First-principles data

When the etch step (*O)2Si(CH3)2 + HCl(g) → (*O)2SiCl(CH3) + CH4(g) (HCl replacing CH3) on amorphous SiO2 with 4.1 Si-CH3 per nm² (at the Si that starts bonded to O at 1.64, O at 1.65, C at 1.84 and C at 1.85 Å, whose 1.84 Å bond breaks, 1.45 nm² cell) is calculated with r²SCAN+rVV10 (remark: one patch of a glass that a learned potential made; one site of one small amorphous model), the Si-Cl distance at the transition state (a bond that the reaction forms) is 2.65 Å, the C-H distance at the transition state (a bond that the reaction forms) is 1.17 Å, the scissile Cl–H bond length in the transition structure is 1.97 Å and the scissile Si–C bond length in the transition structure is 2.20 Å. We ran r²SCAN+rVV10 on the etch step (*Si)GeCl3 → *SiCl + GeCl2(g) (GeCl2 leaving) on H/Si(111) at a coverage of one H on every top-layer Si atom (simulation box with 1.15 nm² in-plane area) and found that its Si-Cl distance at the transition state (a bond that the reaction forms) is 2.62 Å, its scissile Ge–Cl bond length in the transition structure is 2.35 Å and its scissile Ge–Si bond length in the transition structure is 2.64 Å.